{"compound": "Ti4Ba3O9(001) slab", "space_group": "C2, #5", "system": "Ti termination above 3 O", "method": "r²SCAN+U", "tensile surface stress averaged over directions [N/m]": -2.9}
{"compound": "pyrite-type zinc diselenide(100) slab", "system": "Se termination above Zn, from the bulk band edges", "method": "r2SCAN", "electron affinity [eV]": 3.9}
{"compound": "Ga2MgTe4", "space_group": "R-3m, #166", "method": "HSE06", "calculated layer band gap [eV]": 0.87}
{"compound": "cubic scandia", "space_group": "Ia-3, #206", "system": "nearest-neighbor Mg_Sc–Si_Sc pair", "method": "HSE06", "remark": "the host may rearrange around Mg_Sc(+1)", "binding energy (positive if they attract) (Fermi level at the host's own trapped hole's level) [eV]": 0.81}